DFT results

1. 4H-SiC (P63mc), S on C's site next to a vacancy of Si: HSE06 (remark: S_C–v_Si can rearrange into a lower defect; v_Si(-4) may not be converged; v_Si can rearrange into a lower defect) complex binding energy (isolated defects minus complex) for EF at the CBM 5.37 eV